According to r²SCAN, an O vacancy (charge +1; the missing O was bonded to 2 In and 1 Ga; nearest metals In at 1.1 Å, In at 2.4 Å, Ga at 2.9 Å, Ga at 3.3 Å and Zn at 3.7 Å) in a-InGaZnO4 (cooling rate 270 K/ps) (remark: not checked against measurements; a learned potential made the glass; the structure isn't a minimum in HSE06; this form is never the stable one in HSE06) has a standard deviation of the full EPR spectrum due to In, Ga and H hyperfine splittings of 342.7 mT, a standard deviation σ of the entire In, Ga and H hyperfine pattern in ESR after removing the nucleus with the largest contribution of 115.6 mT and a PR_spin (fraction of cell, ≈170 atoms) of 0.050.